{"formula": "perovskite CdSnO3(001)", "case": "11.0 Å thick film", "xc": "r2SCAN", "electron affinity [eV]": 5.58}
{"formula": "Li2BaCaP2", "sg": "P-3m1", "case": "(11-20) surface, 11.0 Å film", "xc": "PBEsol", "electron affinity [eV]": 2.39}